Relaxed structures from a DFT study of the gas-phase protolysis SiH(CH3)3 + HBr → SiHBr(CH3)2 + CH4

They can include metastable forms and fragments. Learned potentials proposed many of the starting structures.

A free molecule (1 Br, 2 C, 7 H and 1 Si atoms, singlet), relaxed in ωB97X-D3(BJ):
11
pbc="F F F"
C 1.502 0.483 0.19
H 2.325 0.075 0.796
H 1.362 1.542 0.461
H 1.795 0.431 -0.87
Si -0.069 -0.468 0.478
H -0.434 -0.465 1.917
C -1.477 0.152 -0.564
H -1.704 1.202 -0.315
H -1.219 0.097 -1.633
H -2.385 -0.448 -0.397
Br 0.304 -2.601 -0.063
